DFT results

the reaction CHCHCH* → C2H2* + CH* on Mo(110) by r2SCAN+rVV10//rev-vdW-DF2 (remark: not checked against measurements) -> reaction energy for separately adsorbed reactants and products -1.32 eV
sinoite (Si2N2O), H-P pair (H(i)–P(Si)), charge -2, atom: O with 1 Si at 1.55 Å, 1.6 Å from the defect by HSE06 ΔSCF on r2SCAN geometries (remark: such values missed their lab check) -> O 1s binding energy shift with respect to the pristine bulk -4.57 eV
wurtzite GaN (P63mc), In on Ga's site next to interstitial H, charge +1, Cs symmetry, local vibrational mode: the highest of 6, mainly a stretch of N-H by RPBE at r2SCAN's lattice -> harmonic vibrational wavenumber 3181 cm^-1
electron-induced dipolar dissociation of gaseous LaOBr into Br⁻ and LaO⁺ by ωB97M-V//ωB97X-D3(BJ) (remark: not checked against measurements) -> thermochemical threshold Eth(0 K) 6.21 eV
Ti-doped monoclinic HfO2 (P21/c) with 18.8% of cation sites substituted, relaxed lattice parameters and positions (zero stress), one Hf26Ti6O64 SQS, no configurational averaging by DFT-PBEsol -> mean static k value at fixed strain 21.1, smallest eigenvalue of the static εr tensor at zero strain change 16.6, intermediate principal static κ at fixed strain 21.8, largest principal static relative permittivity ε^S 24.9
monoclinic HfO2 (P2_1/c, #14), vacancy-assisted diffusion of substitutional S on O sites, path: the lowest for long-range travel within one plane, charge +2 by DFT-PBEsol (remark: a rival form or path lies close; not checked against measurements) -> activation volume for migration (positive when the barrier increases with pressure) 2.4 Å^3, biaxial strain sensitivity of the activation energy for migration, (001) plane, tension positive -5 meV/%, strain sensitivity of the diffusion (migration) barrier, ∂Em/∂ε, uniaxial stress along [100], tension positive 51 meV/%
gas-phase ion-pair formation e⁻ + Ti(vinyl)(OMe)3 → Ti(vinyl)(OMe)2⁺ (rearranged) + OCH3⁻ + e⁻ by ωB97M-V//ωB97X-D3(BJ) (remark: not checked against measurements) -> thermochemical threshold Eth(0 K) 9.10 eV
bare NiAl(110), surface Al atom (bonded to 6 Ni and 2 Al, and to Cl of the adsorbate; 0.2 Å above the adsorbate-free surface's top heavy atom; one of 2 alike) beside intact adsorbed MoO2Cl2, coverage 1.08 per nm² by r2SCAN ΔSCF on r2SCAN+rVV10 geometries (remark: its lab check passed, but had no case like this; its calibration, in a metal, may not carry over) -> aluminum 2p3/2 electron binding energy below the Fermi level after calibration against a single experimental peak 72.88 eV
gaseous ZrOF2⁺, doublet, cation of: difluorooxozirconium by ωB97X-D3(BJ) -> harmonic wavenumber of normal mode 1 of 6 in order of increasing frequency 107 cm^-1, harmonic wavenumber of normal mode 2 of 6 in order of increasing frequency 166 cm^-1, harmonic wavenumber of normal mode 3 of 6 in order of increasing frequency 171 cm^-1, harmonic wavenumber of normal mode 4 of 6 in order of increasing frequency 731 cm^-1, harmonic wavenumber of normal mode 5 of 6 in order of increasing frequency 755 cm^-1, harmonic wavenumber of normal mode 6 of 6 in order of increasing frequency 762 cm^-1
elementary step cyclo[CH(SiCl)CHCHCHCH]* ⟶ cyclo[CH(Si)CHCHCHCH]* + Cl* on the Si-terminated (111) facet of TiSi2 in the C54 structure by rev-vdW-DF2 (remark: not checked against measurements) -> reaction energy for separately adsorbed reactants and products 0.13 eV
yttrium–iridium neutral-atom pair in isolation, putative electronic ground state by scalar-relativistic r2SCAN -> energy of the HOMO with the atoms 0.8 Å apart -2.90 eV, energy of the HOMO with the atoms 0.9 Å apart -3.21 eV, energy of the HOMO with the atoms 1 Å apart -3.30 eV, energy of the HOMO with the atoms 1.1 Å apart -3.29 eV, energy of the HOMO with the atoms 1.2 Å apart -3.27 eV, energy of the HOMO with the atoms 1.3 Å apart -3.28 eV
Ga- and Nb-codoped o-ZrO2 (Pca2₁), Ga at 3.12% and Nb at 3.12% of the cation sublattice, relaxed lattice parameters and positions (zero stress), one Zr30GaNbO64 SQS, no configurational averaging by DFT (r2SCAN) -> mean static k value at fixed strain 26.9, clamped static relative permittivity along a (long axis) 21.9, constant-strain static dielectric constant, b-axis component 29.2, polar-axis (c) static dielectric constant, strain-clamped 29.6
low-density a-InGaZnO4 (ρ = 5.24 g/cm³), O atom (neighbours Ga at 1.85 Å (which has 4 O), Ga at 1.99 Å (5 O), In at 2.23 Å (6 O), In at 2.47 Å (5 O); 3.33 Å from the defect) at an O vacancy (charge +2; the missing O was bonded to 2 Ga and 1 Zn; nearest metals Zn at 2.3 Å, Ga at 2.5 Å, Ga at 2.7 Å, In at 3.3 Å and Ga at 3.8 Å) by LAK ΔSCF on r2SCAN geometries (remark: not checked against measurements; a learned potential made the glass; includes a lasting rearrangement of the glass; without the cell's charged background, about 0.2 eV higher per unit of positive charge) -> XPS chemical shift ΔEb of the O 1s level relative to its mean in the defect-free film 0.02 eV
clean m-ZrO2(-111) surface with an adsorbed Ru_4 cluster, unreacted with the surface by rev-vdW-DF2 (remark: the same calculation in r2SCAN+rVV10 missed its lab check) -> energy of the heaped or upright form less the flat-lying form 0.12 eV
Y5Pt3 (P63/mcm), r2SCAN structure by r2SCAN+SOC + Boltzmann transport with a constant mean free path (remark: the same calculation in r2SCAN missed its lab check; the mean Hall coefficient's sign depends on the scattering that is assumed; so anisotropic that a polycrystal's value can lie far from the mean) -> apparent carrier concentration from the magnitude of the mean Hall coefficient at 295 K 2.16 ×10²² cm⁻³, μ_Hall/ℓ (T = 295 K, MFP ℓ in nm) 1.15 cm²/Vs
α-BeO, Ru in an interstitial position (Ru(i)), μi = μi(pure element) for every species by hybrid DFT (HSE06) (remark: a lower state may be missing; a hybrid suits this metal reservoir poorly; not checked against measurements) -> formation energy with the Fermi level at midgap 11.32 eV, favoured charge state with the Fermi energy at the middle of the band gap 2 e, defect formation energy at the valence band maximum (q = +4) -0.12 eV, defect formation energy at the valence band maximum (q = +3) 0.15 eV, defect formation energy at the valence band maximum (q = +2) 1.76 eV, defect formation energy at the valence band maximum (q = +1) 6.98 eV